the gas-phase dissociation TaCl4(OAc) → TaCl3(OAc) + Cl | PBE0-D3(BJ)//ωB97X-D3(BJ) (remark: not checked against measurements) | dissociation energy at 0 K 3.85 eV
La(NH<sub>2</sub>)<sub>3</sub> → La(NH<sub>2</sub>)<sub>2</sub> + NH<sub>2</sub> (gas phase) | CCSD(T)//ωB97X-D3(BJ) (remark: not checked against measurements) | dissociation energy at 0 K 3.99 eV